Within DFT-HSE06, the N_O–Zn_Ga pair in monoclinic indium gallium zinc oxide (P2/m, #10) (Ga and Zn ordered in rows, charge +3, spin 1/2, on the O site with 1 Ga and 3 In at a mean 2.15 Å, about C1 symmetry, nucleus: N with 2 O at 1.34 to 1.35 Å and 1 In at 2.28 Å, part of the defect and with the most spin) is found to have a principal ¹⁴N hyperfine value (smallest in size) of 3.12 MHz, a principal ¹⁴N hyperfine value (middle in size) of 4.53 MHz, a principal ¹⁴N hyperfine value (largest in size) of 119 MHz and a core-polarization part of the isotropic ¹⁴N hyperfine coupling of -37.9 MHz.